Simulation summary

formula	space group	case	theory	average nearest-neighbor distance [angstrom]	height difference between the highest and lowest nuclei in the film [angstrom]	smallest interatomic separation [angstrom]
strontium calcium mercury phosphide (SrCaHgP2)	Cmc2_1, #36	(010) slab, 8.3 Å slab	HSE06	2.730	6.197	2.506
Mg2La8In	C2/m	(001) surface, 7.6 Å film	r2SCAN	3.216	6.374	3.058
AgCu	R-3m	(11-20) surface, 8.3 Å film	r2SCAN	2.591	7.057	2.496
CdHgZnTe3	P3m1	(11-20) surface, 6.7 Å film	r2SCAN	2.705	5.107	2.590